Calculated properties

We ran r²SCAN on Ca7ZnTa32O88 (C2) and found that its enthalpy of formation is -3.17 eV per atom.
When Mg3HgCd8Te12 (P1) is calculated with r²SCAN with spin-orbit coupling, the Rashba contribution to the spin texture at the conduction band edge (r2SCAN) is 28 %, the proportion of conduction band edge spin polarization along one axis, r2SCAN meta-GGA is 92 %, the overall weight of one spin axis in the CB-edge spin texture with the r2SCAN meta-GGA is 92 % and the valence-band-edge valley splitting calculated with r²SCAN is 0.000 meV.
We ran PBEsol on a (101)-oriented BaPdBi surface (Pnma) and found that its surface formation energy is 0.45 J m-2.
We ran r²SCAN on the (001) surface of Pd5Ag2Sb (I4/mmm) and found that its surface formation energy is 1.30 J m-2.
When NiSc7W12O48 (P1) is calculated with r²SCAN (remark: the magnetic order is undecided), the maximum on-site magnetic moment is 2.08 μ_B, the saturation magnetization is 0.03 T and the FM stabilisation energy against the most favourable competing order is 0.0 meV per magnetic atom.
When löllingite (iron diarsenide) (start: r²SCAN) is calculated with GW (G₀W₀@r²SCAN), the computed band-gap energy is 0.49 eV. Experimentally, it has a band gap of 0.22 eV (marcasite/loellingite type, thermal gap, from slope Eg/2kT, intrinsic above 170 K, resistivity vs temperature).
We ran r²SCAN on La4SiO2 (I4/mmm) and found that its density is 6.69 g/cm3, its formation energy with respect to competing phases is 125 meV per atom, its E_coh per atom is 5.61 eV per atom and its N(EF) is 0.43 per eV per atom.
We ran r²SCAN on CuZr4S8 (F-43m) and found that its V/N is 21.8 Å³/atom.